Computed values

crystal	space group	system	functional	E_surf [J m-2]
Ga4SbAs3	P-43m	(100) surface	r²SCAN+rVV10	0.98
MgFeIr2	#225	(331) facet	DFT-r2SCAN	2.42